* amorphous Al2O3 with 7.2 OH per nm², reaction Mo(CO)6 → Mo(CO)5* + CO at a full inhibitor layer of butyltrihydroxysilane (bound by Si(nBu)(OH)3 + OH* → SiC4H11O3* + H2O; 3.6 per nm²), less one molecule per cell,, 1.11 nm² cell: ωB97M-V//r2SCAN+rVV10 (remark: not checked against measurements; one patch of a glass that a learned potential made; the slab has a lower form) energy of the transition state with respect to the separated reactants 1.54 eV, transition-state energy relative to the adsorbed state 2.35 eV, ΔE_r for forming the adsorbed products from the non-interacting reactants 1.49 eV, net reaction energy with reactants and products at infinite separation 0.84 eV
* gas-phase reaction Sn(NEtMe)4 + H2O → Sn(NEtMe)3(OH) + HNEtMe: PBE0-D3(BJ) (remark: not checked against measurements; the reactants first form a complex; the barrier from the reactants' complex may be much higher) enthalpy of activation, ΔH‡, at T = 298 K for a single step, with separated reactants as the zero of enthalpy -8.1 kJ/mol, entropy of the transition state relative to the separated reactants at 298 K and 1 bar, single step -177 J/(mol K)
* β-Si3N4, C in an interstitial position, net magnetization 1 μB (q = -1), 0 μB (q = -2), metastable geometry for q = -1: HISS ΔQ (-1/-2) 2.86 amu^½ Å, ΔR_max between charge states -1 and -2 0.48 angstrom
* bare W(110), reaction SiMe3Cl → C3H8ClSi* + H* (by C-H scission; SiMe3Cl = chlorotrimethylsilane), 1.13 nm² cell: rev-vdW-DF2//r2SCAN+rVV10 (remark: r2SCAN+rVV10 missed its lab check on barriers) transition-state energy relative to the adsorbed state 0.58 eV, energy of the transition state with respect to the separated reactants -0.08 eV